Q: What does r2SCAN ΔSCF on r2SCAN+rVV10 geometries give for a surface O atom (bonded to C and Si; 1.1 Å below the adsorbate-free surface's top heavy atom) beside reacted F2 (split into F (on Si) and HF (with H from the slab, with no bond to the surface)) on 4H-SiC(0001), with one OH on each top Si atom (coverage 1.02 per nm²) (remark: an idealized termination; other products may be lower)?
A: The oxygen 1s ionisation energy referred to the adsorbate-free surface's vacuum level after calibration against a single measured line is 536.57 eV.

Q: What does HSE give for an O atom (bonded to 2 Si at 1.64 Å with an angle of 154°; 2.6 Å from the defect's centre; 3.5 Å into the amorphous Si4O5N2 from the interface) at an O vacancy (charge 0; 4.8 Å into the amorphous Si4O5N2 from the interface) in a stack of Si4O5N2 on Si(001) (remark: one small model of the interface)?
A: The q_IAO(O) in the ground state is -0.90 e.

Q: What does ωB97X-D3(BJ) give for the reactant complex of the gas-phase addition MoOCl3 + BH3 → MoH(BH2O)Cl3 (doublet)?
A: The entropy relative to the separated reactants at 298 K and 1 bar is -155.4 J/(mol K), the Mo···B separation in the additional bonding contact between the reactants is 2.56 angstrom, the Mayer bond order of the extra molybdenum–boron bond connecting the two reactant fragments is 0.26, the Cl···B separation in the additional bonding contact between the reactants is 1.93 angstrom, the Mayer bond order of the extra chlorine–boron bond connecting the two reactant fragments is 0.74 and the Σq_Hirshfeld (atoms of reactant 1) is 0.15 e.

Task: estimate the r2SCAN+rVV10 result for the reaction PhCOOH → C7H5O2* + H* (by O-H scission, opening one of the surface's Si-N bonds; PhCOOH = benzoic acid) on a-Si3N4 with 4.3 NH2/nm² and 4.3 NH/nm² (1.16 nm² cell) (remark: its edge-sharing tetrahedra may be unusually reactive; one patch of a glass that a learned potential made; the slab has a lower form).
Answer: length of the new H-N bond in the product 1.01 angstrom and length of the new O-Si bond in the product 1.72 angstrom

Task: estimate the CCSD(T)//ωB97X-D3(BJ) result for the gas-phase dissociative electron attachment e⁻ + iPrCp → C5H4 (SMILES [C]1C=CC=C1) + iPr⁻ (parent molecule: isopropylcyclopentadienyl radical) (remark: not checked against measurements).
Answer: Eth (thermochemical, 0 K) 4.60 eV

Q: What does r2SCAN+rVV10 give for polar orthorhombic (Pca21) Hf0.5Zr0.5O2 with Ti on 6.25% of the cation sites ((111) film at -1% biaxial strain, one quasi-random Hf15Zr15Ti2O64 cell, uniform polarization reversal through the tetragonal structure) (remark: this method missed its lab check; real films switch at far lower fields)?
A: The intrinsic switching field from the maximum slope of the energy path, forward is 13.3 MV/cm and the Ec (intrinsic, max. path slope, backward) is 12.5 MV/cm.

Task: estimate the r2SCAN+rVV10 result for the reaction [C5H7O2]* + MoCl5 → Cl* + [C5H7O2]MoCl4* at a full inhibitor layer of acetylacetone (enol) (bound by Hacac + OH* → C5H7O2* + H2O; 3.6 per nm²), less one molecule per cell, on a-Al2O3 (7.2 OH/nm²) (1.11 nm² cell) (remark: an unconfirmed saddle; one patch of a glass that a learned potential made; the slab has a lower form).
Answer: Bader net atomic charge of the reacting Al at the saddle point 2.59 e, Bader net atomic charge of the reacting O at the saddle point -1.33 e, Bader net atomic charge of the reacting Mo at the saddle point 2.00 e and Bader net atomic charge of the reacting Cl at the saddle point -0.60 e

Task: estimate the r2SCAN on HSE06 geometries result for N on O's site in MgO (Fm-3m) (charge +1, spin 1, about D3d symmetry).
Answer: total net spin on magnesium atoms 0.05 electrons, total net spin on nitrogen atoms 1.43 electrons and total net spin on oxygen atoms 0.52 electrons

Q: What does rev-vdW-DF2 give for (CH3)3CN/Mo5Si3(110) adlayer system with Si termination (1.68 nm² cell) (remark: the surface itself rearranges; a forced packing, past saturation)?
A: The work function of the adsorbate-covered surface at 4.8 per nm² is 3.67 eV and the mean net charge per adsorbate from Bader analysis, coverage 4.8 per nm² is -1.19 e.

Task: estimate the RPBE ΔSCF on r2SCAN+rVV10 geometries result for a Cl atom (bonded to Si and Co of the surface) of reacted SiMe2Cl2 (split into C2H6ClSi (on Co) and Cl (on Co and Si)) on Si-terminated bare CoSi2(111) surface (outermost trilayer Si-Co-Si) (coverage 0.91 per nm²) (remark: not checked against measurements; other products may be lower).
Answer: core-level Cl 2p3/2 binding-energy shift (relative to Cl bonded to Si in gaseous SiMe2Cl2, after adding the adsorbate-free surface's work function) -1.83 eV

Q: What does RPBE give for atomic N adsorbed on Mo(110), with half a layer of O in threefold hollows (2×1) (coverage 0.89 per nm²)?
A: The shortest interfacial N-Mo bond, adsorbate N to substrate Mo is 1.97 angstrom.

Task: estimate the a collision-limit estimate on r2SCAN-D4//PBE0-D3(BJ) result for the gas-phase reaction WOF4(PH3) → WOF4 + PH3 (remark: not checked against measurements).
Answer: upper bound on log10(k∞/s⁻¹) at 200 °C 11.5, upper bound on log10(k∞/s⁻¹) at 300 °C 12.3 and upper bound on log10(k∞/s⁻¹) at 400 °C 12.8

Q: What does GGA-PBEsol give for a rutile TiO2 supercell (16 formula units) containing 1 oxygen vacancy and 2 Al substituting for Ti (lowest arrangement found, (001) film at 0% biaxial strain, space group Cm, the ideal rutile cell's axes a ≤ b) (remark: the same calculation in PBEsol on the r2SCAN+rVV10 structure missed its lab check)?
A: The electronic dielectric constant along a is 6.16, the clamped-ion permittivity along the b axis is 6.16 and the optical-frequency dielectric constant for E ∥ c is 7.55.

Q: What does r2SCAN+rVV10 give for Zn/Ti co-substituted wurtzite AlN with cation-site fractions of 25% Zn and 25% Ti (stress-free, one quasi-random Al24Zn12Ti12N48 cell) (remark: this method missed its lab check)?
A: The εxx^∞ (x ⊥ c) is 5.82 and the extraordinary component of the high-frequency dielectric tensor, E ∥ c is 6.11.

Q: What does rev-vdW-DF2 give for Al(CH3CH(CH2)CH3)(N(CH3)2) adsorbed on Al/Sc-terminated Al3Sc(111) (remark: this method missed its lab check)?
A: The formation energy taking Al(s), CH4(g), NH3(g) and H2(g) as the reference states is 2.54 eV.

Q: What does r2SCAN-D4/SMD//B3LYP-D4 give for Ga-As bond oxidation in an aqueous medium with Br2 as the oxidizing agent (GaAs represented by a GaCl2(H2O)-AsH2 cluster) (3 further explicit waters, etchant at 1 mol/L, multistep oxidation) (remark: this method missed its lab check; no saddle was found, so a constrained structure stands in for it; includes the metal's uptake of water; the metal may hold too few waters)?
A: The third transition-state free energy at 25 °C for arsenic–bromine bond formation with hydrogen transfer, referenced to infinitely separated reactants is -78.2 kJ/mol.